DFT results

Dicarbonyl(methylcyclopentadienyl)(nitrosyl)molybdenum adsorbed on a full inhibitor layer of butanethiol (bound by BuSH → C4H9S* + ½ H2; 5.6 per nm²) on clean TiN (100) facet (1.78 nm² cell, gas at 10 Pa) was studied in transition-state theory on optB88-vdW//r2SCAN+rVV10 (remark: not checked against measurements; the reference layer relaxed to a lower form; with estimated vibrations), where its log10 θeq of the intact molecule at 250 °C, neglecting reactions equals -9.1.
The reaction O-H* + Hf(NEtMe)4 → O-Hf(NEtMe)3* + HNEtMe (Hf(NEtMe)4 = tetrakis(ethylmethylamido)hafnium) on hydroxylated monoclinic HfO2(-111) slab with a terminal OH density of 2.3 nm⁻² and a bridging OH density of 2.3 nm⁻² (1.31 nm² cell) was studied in rev-vdW-DF2//r2SCAN+rVV10 (remark: not checked against measurements), where its reaction energy to the adsorbed products, relative to the separated reactants equals -2.47 eV, its overall reaction energy, separated reactants to separated products equals -2.12 eV, its reaction energy from the separated reactants to the separated products, with the surface annealed equals -2.38 eV and its desorption energy E_des of the gas-phase product equals 0.36 eV.
The reaction O-H* + NiCp2 → O-Ni(C5H5)* + CpH (NiCp2 = bis(cyclopentadienyl)nickel) on amorphous SiO2 with 4.1 OH per nm² (1.45 nm² cell) was studied in rev-vdW-DF2//r2SCAN+rVV10 (remark: not checked against measurements; its electronic state is in doubt; one patch of a glass that a learned potential made; the reference surface relaxed to a lower form; the slab has a lower form), where its reaction energy to the adsorbed products, relative to the separated reactants equals -0.32 eV and its desorption energy E_des of the gas-phase product equals 0.71 eV.
The reaction SiH3(NiPr2) → SiH2(NiPr2)* + H* (SiH3(NiPr2) = (diisopropylamino)silane) at a full inhibitor layer of butanethiol (bound by BuSH → C4H9S* + ½ H2; 6.1 per nm²), less one molecule per cell, on bare W(110) (1.48 nm² cell, gas at 10 Pa) was studied in transition-state theory on optB88-vdW//r2SCAN+rVV10 (remark: not checked against measurements; from a constrained structure, not a true saddle; the reference layer relaxed to a lower form; the top may be a constrained point on the way into the layer; with estimated vibrations), where its Arrhenius parameter Ea for the rate constant from the adsorbed state at 250 °C equals 1.17 eV, its log10[k(250 °C)/s⁻¹] for the adsorbed precursor state reacting equals 0.8, its log10 of the reverse rate constant in s⁻¹ at 250 °C equals 8.9 and its decadic logarithm of the reaction probability per incident molecule at 250 °C equals -11.3.
Within transition-state theory on optB88-vdW//r2SCAN+rVV10, MoO2Cl2 adsorbed on a full inhibitor layer of (dimethylamino)trimethylsilane (bound by SiMe3(NMe2) → SiC5H14N* + ½ H2; 2.2 per nm²) on clean (10-10) surface of ruthenium (0.92 nm² cell, gas at 10 Pa) (remark: not checked against measurements; its electronic state is in doubt; r2SCAN+rVV10's magnetism here may be an artefact; with estimated vibrations) is found to have a log10 θeq of the intact molecule at 400 °C, neglecting reactions of 0.0.
The reaction 2 PC6H6O3* → PC6H6O2* + PC6H5O3* + HO* at a full inhibitor layer of phenylphosphonic acid (bound by PhPO3H2 → PC6H6O3* + ½ H2; 4.7 per nm²) on bare Cu(111) (1.48 nm² cell) was studied in transition-state theory on r2SCAN+rVV10 (remark: this method missed its lab check on layers' densities and losses; with estimated vibrations), where its Arrhenius activation energy of the forward reaction at 250 °C equals 2.50 eV, its forward Arrhenius parameter lg(A/s⁻¹) at 250 °C equals 13.6, its log10[k₊ (s⁻¹)] for the forward reaction at 250 °C equals -10.5 and its log10 of the forward rate per site in s⁻¹ at 250 °C, ignoring the reverse reaction equals -10.5.